crystal & case & theory & remark & valence band maximum below the vacuum level [eV] \\
\hline
S2 Sn1 & two-dimensional (2D) nanosheet & LDA & - & 6.87 \\
ordered Sb2Se1.5S1.5 & two-dimensional (2D) nanosheet & PBE & doubtful & 5.01 \\
H2 Mn1 O2 & two-dimensional (2D) nanosheet, biaxial strain ε_∥ = +1% & r²SCAN & - & 2.21 \\
Bi2 Sb2 Se3 Te3 & two-dimensional (2D) nanosheet, biaxial strain ε_∥ = +1.6% & PBEsol & - & 5.45 \\
Ga1 In1 Nb2 S4 Se4 & two-dimensional (2D) nanosheet, in the ScInNb2S4Se4 lattice & PBE & doubtful & 5.41 \\
I2 Te2 Zr1 & two-dimensional (2D) nanosheet & HSE06 & - & 5.84 \\
Ge1 Se2 & two-dimensional (2D) nanosheet & r2SCAN+rVV10 & - & 5.76 \\
Cl1 N1 Zr1 & two-dimensional (2D) nanosheet, uniaxial strain of +1.5% in the sheet plane, transverse to the shortest primitive vector & r²SCAN & - & 6.97 \\
SnSSe & sheet & PBE & - & 6.20 \\
TeMoO6 & sheet, +4.5% biaxial strain in its plane & PBEsol & doubtful & 7.51 \\
Bi1 Sb1 Se1 Te2 & two-dimensional (2D) nanosheet, uniaxial strain of +4.5% in the sheet plane, transverse to the shortest primitive vector & r²SCAN & - & 5.37 \\
Bi1 S3 Sb1 & two-dimensional (2D) nanosheet & PBE & doubtful & 6.12 \\
Te2 W1 & two-dimensional (2D) nanosheet & revPBE & - & 4.60 \\
Bi1 In1 Sb4 Se6 Te3 & two-dimensional (2D) nanosheet & PBEsol & doubtful & 5.38 \\
Ga1 In1 Se1 Te1 & two-dimensional (2D) nanosheet & PBE & doubtful & 5.40 \\
Ge1 Se1 & two-dimensional (2D) nanosheet, uniaxial strain ε_xx = +0.75%, x ∥ shortest lattice vector & revTPSS & - & 4.33 \\
Ag1 Bi1 Cl1 P1 & two-dimensional (2D) nanosheet, biaxial strain ε_∥ = +2% & PBEsol & doubtful & 4.07 \\
AlN & sheet & PBEsol & - & 5.42 \\
Pt1 Se2 & two-dimensional (2D) nanosheet & r²SCAN & - & 5.95 \\
Bi2 S3 & two-dimensional (2D) nanosheet, biaxial strain ε_∥ = +2% & PBEsol & - & 5.95 \\
Br1 Cl1 P2 Zr2 & two-dimensional (2D) nanosheet, biaxial strain ε_∥ = +2% & HSE06 & doubtful: the step to a band edge, which was taken from another method's bands, may not hold here & 4.64 \\
S1 Sn1 & two-dimensional (2D) nanosheet, in the SnSe lattice & PBE & doubtful: a control may not isolate what it is meant to, or may not be quite as described & 5.02 \\
Br2 Ti1 & two-dimensional (2D) nanosheet & r²SCAN & - & 4.60 \\
Sb2 Te3 & two-dimensional (2D) nanosheet, biaxial strain ε_∥ = +3% & r²SCAN & - & 5.25 \\